Simulation summary

At the BLYP level, Mo6AlSi (P4/mmm) (remark: doubtful: it includes the strain energy of another functional's geometry) shows a heat of formation of 0.13 eV/atom.
At the LDA level, Fe1 La1 O3 (P4/mbm) shows a calculated energy band gap of 0.00 eV.